Calculated properties

We ran DFT (r2SCAN) on Cl substituting for Se in Sc2SeS [P63/mmc] (1 in 8) and found that its density of states within about 0.4 eV of the Fermi energy is 0.423 states/eV per atom.

When a hafnium atom occupying a zirconium lattice site in N3TiVZr [P3m1] (1 out of 4) is calculated with DFT (LDA) (remark: doubtful: the cells may differ in a second way, such as a distortion that only some of them made, so their differences needn't come from the stated change), the density of states within about 0.4 eV of the Fermi energy is 0.505 states/eV per atom.